DFT results

Within r²SCAN+rVV10, a (100)-oriented surface of Ge2Pd [Pa-3] is found to have an E_vac − EF of 4.4 eV.

The (10-11) surface of YHf2N3 [P-3m1] was studied in DFT (r2SCAN), where its E_vac − EF equals 2.5 eV.

The (110) surface of AcRhGe3 [Pm-3n] was studied in DFT (r2SCAN), where its E_vac − EF equals 3.5 eV.

A (112)-oriented surface of B2GeNi6 [Immm] (no spin) was studied in DFT (r2SCAN), where its E_vac − EF equals 4.9 eV.

The (301) surface of Pt8Pb [I4/mmm] was studied in DFT (r2SCAN), where its E_vac − EF equals 5.2 eV.

A (001)-oriented surface of GaNi5Te2 [I4/mmm] was studied in DFT (r2SCAN), where its E_vac − EF equals 4.4 eV.

The (001) surface of TaMoSb3S4 [P-1] was studied in r²SCAN+D4, where its E_vac − EF equals 4.7 eV.

A (101)-oriented surface of Ba2Cu5Si2 [C2/m] was studied in DFT (r2SCAN), where its E_vac − EF equals 3.1 eV.

Within DFT (LDA), the (101) surface of ZrNi4Ge2 [P42/mnm] (no spin) is found to have an E_vac − EF of 4.2 eV.

Within DFT (r2SCAN), a (100)-oriented surface of Nb4S4V [I4/m] is found to have an E_vac − EF of 4.1 eV.

The (110) surface of ZnZr8N4 [I4/m] was studied in DFT (r2SCAN), where its E_vac − EF equals 3.6 eV.

Within DFT (r2SCAN), a (210)-oriented surface of AsPZr [Pnma] is found to have an E_vac − EF of 4.2 eV.

The (100) surface of SrPd2Bi2 [P4/nmm] was studied in DFT (r2SCAN), where its E_vac − EF equals 3.9 eV.

A (100)-oriented surface of Bi2Pt3Sb [Cmcm] was studied in DFT-PBEsol, where its E_vac − EF equals 4.5 eV.

A (01-11)-oriented surface of In3Pt2 [P-3m1] was studied in DFT (r2SCAN), where its E_vac − EF equals 4.2 eV.

Within r²SCAN+rVV10, the (331) surface of HfTaOs2 [Fm-3m] is found to have an E_vac − EF of 4.1 eV.